Calculated properties

With B3LYP, we obtain for tetragonal bismuth oxyiodide (remark: it relaxed far from the starting structure) a highest phonon at Γ with LO-TO splitting of 488 cm⁻¹.